DFT results

BiSbS3, neutral antimony-on-sulfur antisite (Sb_S) (next to 1 Bi and 2 Sb) in a sheet, 20 atoms per supercell, pure elements as reference by DFT (r2SCAN) → ΔE_f 1.4 eV
tetragonal InAl2N2As (I-4m2) by DFT (r2SCAN) → density of states N(E) averaged over approximately E_F ± 0.4 eV 0.118 states/eV per atom
(110) tetragonal AuInSn2 surface (P4/mmm), 4.8 Å thick film by DFT (PBE) (remark: doubtful: it includes the strain energy of another functional's geometry) → surface formation energy 0.3 J/m²
orthorhombic LiMnVO4 (Cmcm) by PBE+U (remark: not the ground state) → largest local spin magnetic moment μ_spin 4.609 Bohr magnetons
trigonal SnSi2Ge3 (P3m1) by PET-OMAD-S (machine-learned potential) → volume 23 Å3/atom
(0001) trigonal Pt2Ga3 surface (P-3m1), 15.6 Å thick film by WC (remark: doubtful: it includes the strain energy of another functional's geometry) → surface formation energy 1.2 J/m²
orthorhombic ordered SnS1.5Te0.5 (Ima2), titanium substitutional on tin (Ti_Sn) (next to 4 S and 2 Te), sublattice concentration 1/8 by TPSS → calculated HOMO-LUMO gap 0.000 eV
hexagonal Si2GeC (P63mc) by DFT (PBE) → enthalpy of formation 0.4 eV/atom
(11-20) rhombohedral PbCdTe2 surface (R-3m), 8.8 Å thick film by DFT (PBEsol) → E_vac − E_VBM 4.7 eV
trigonal PtAs2 (P-3m1), neutral platinum vacancy (V_Pt), supercell of 27 atoms, under arsenic-rich conditions by r²SCAN+rVV10 (remark: doubtful: it includes the strain energy of another functional's geometry) → ΔE_f 0.8 eV
pyrite-type PtBi2 (Pa-3) by DFT (LDA) (remark: doubtful: it includes the strain energy of another functional's geometry) → enthalpy of formation -0.3 eV/atom
PbSbAsO6 (P312), (11-20) surface, 10.4 Å film by HSE06@PBE → calculated electronic band gap 3.8 eV